First-principles data

We ran rSCAN on TaNbVO6 (tantalum niobium vanadium oxide) (space group Cm) (remark: doubtful: it includes the strain energy of another functional's geometry) and found that its formation energy is -2.85 eV/atom. When PdAg8 (space group I4/mmm) is calculated with GGA-PBEsol, the formation energy is -0.03 eV/atom. We ran PET-OMAD-S (machine-learned potential) on SrCaYAgSe4 (space group P2/m) and found that its formation energy is -1.59 eV/atom. We ran r²SCAN+rVV10 on Pb3S2Se (space group P21/m) (remark: doubtful: it includes the strain energy of another functional's geometry) and found that its formation energy is -0.70 eV/atom. When Zr3S5Te (space group P31m) is calculated with PET-MAD-S 1.6+D3(BJ) (machine-learned potential), the formation energy is -1.75 eV/atom. We ran BEEF-vdW on Ca2MnI6 (space group R-3) (remark: doubtful: it includes the strain energy of another functional's geometry) and found that its formation energy is -1.48 eV/atom. We ran PET-MAD-S 1.6 (machine-learned potential) on TaMoS3Te (space group P2/m) (remark: doubtful: it includes the strain energy of another functional's geometry) and found that its formation energy is -0.91 eV/atom. When Ni2CuGe4 (nickel copper germanide) (space group R-3m) is calculated with GGA-PBEsol, the formation energy is -0.19 eV/atom. We ran MS-PBEl on YPt2Al (space group R-3m) (remark: doubtful: it includes the strain energy of another functional's geometry) and found that its formation energy is -1.16 eV/atom. We ran HSE on Mg2ScPd2 (space group P-3m1) (remark: doubtful: it includes the strain energy of another functional's geometry) and found that its formation energy is -0.73 eV/atom. When NiPd7B4 (nickel palladium boride) (space group Cm) is calculated with BEEF-vdW, the formation energy is -0.19 eV/atom. When La4RuIr intermetallic (space group Cmmm) is calculated with WC (remark: doubtful: it includes the strain energy of another functional's geometry), the formation energy is -0.35 eV/atom.